Calculated properties

PBE+D3(BJ) predicts that As4OSe4Te (space group Cm, monoclinic) has a density of 5.538 g/cm³, a mean distance to the nearest neighbour of 2.419 Å, a lattice constant a of 19.12 Å, a lattice constant b of 3.751 Å, a lattice constant c of 6.410 Å and a β of the conventional cell of 98.04 °.

MACE-MPA-0 (machine-learned potential) predicts that Pb2SnHgTe4 (space group P4/mmm) has an energy relative to the P4mm order of -1.212 meV/atom.

DFT-PBE gives HfZrO4 (space group P21/m) (+6.75% shear strain between [100] and [010]) a mean electron effective mass of 0.93 m_e.

EAM (force field) gives Al10MoW (space group P312, trigonal) (-1% biaxial strain in the (10-10) plane) an energy relative to the unstrained cell of 1.053 meV/atom and a mean in-plane stress, positive in tension of -1.021 GPa.

DFT (LDA) gives CuInO (space group Cmme, orthorhombic) a formation energy of -0.6 eV/atom.

PBE+U predicts that Mn3AgYO8 (space group P3m1, trigonal) has a lattice constant a of 5.802 Å and a lattice constant c of 5.385 Å.

EAM (force field) predicts that PtCo6Fe5 (space group Pmmm, orthorhombic) (+1.8% shear strain between [100] and [001]) has an energy relative to the unstrained cell of 1.503 meV/atom and a shear stress of 2.352 GPa.

DFT-PBE predicts that Ag2ClBr (space group Imma) has a calculated band gap of 0.7 eV.